{"compound": "hexagonal Sc10In3Te3", "space_group": "P-62m, No. 189", "system": "Sn incorporated on the In sublattice (Sn_In), 1 out of 6", "method": "r2SCAN", "substitution energy E_sub [eV]": -0.58}
{"compound": "monoclinic Sr3Ag2Ga7", "space_group": "C2/m, No. 12", "system": "neutral vacant Ga site (Va_Ga) (7-fold site), supercell size: 36 atoms, reference: pure elements", "method": "PBEsol", "E_form [eV]": 1.22}
{"compound": "trigonal NaLi2AcP2", "space_group": "P-3m1, No. 164", "system": "neutral vacant Li site (Va_Li), supercell size: 54 atoms, reference: pure elements", "method": "HSE06", "remark": "doubtful: it includes the strain energy of another functional's geometry", "E_form [eV]": 2.15}
{"compound": "tetragonal Mg4Pd3In", "space_group": "P4/mmm, No. 123", "system": "neutral Mg antisite on the In site (Mg_In), 32-atom simulation cell", "method": "PBEsol", "density of states N(E) averaged over approximately E_F ± 0.4 eV [states/eV per atom]": 0.344}
{"compound": "orthorhombic ordered Sn0.5Ge0.25Si0.25O2", "space_group": "Imm2, No. 44", "method": "rigid-ion Morse (force field)", "atomic volume [Å³/atom]": 10.4}
{"compound": "ScRuIn", "system": "(10-10) film, about 11 Å thick (on the ordered crystal's own axes), with Ge for the outermost In", "method": "HSE03", "work function [eV]": 4.21}
{"compound": "Ni6PtGe4", "space_group": "P3m1", "method": "HISS", "density of states N(E) averaged over approximately E_F ± 0.4 eV [states/eV per atom]": 0.288}
{"compound": "ScTi2Ga4", "space_group": "I4/mmm", "system": "neutral Ga-on-Sc antisite, 28-atom cell, from the pure elements", "method": "PBEsol", "E_form [eV]": 2.59}